Q: What does LDA give for a neutral Cl interstitial in beta-MgCl2 [P-3m1] (under +1% of biaxial strain in the (0001) plane, 72-atom cell)?
A: The net spin moment of the cell is 1 μB and the largest spin moment on one atom is 0.519 μB.

Task: estimate the PBEsol result for a Sn dopant on a Ga site (site 2 of 3) in Ga5AlN5P [R3] (substitution level 1/10).
Answer: substitution energy 2.70 eV